DFT results

At the r²SCAN+SOC level, a TaNb2Al(110) slab (P4/mmm) (7.2 Å thick film) shows a surface energy σ of 2.3 J/m2.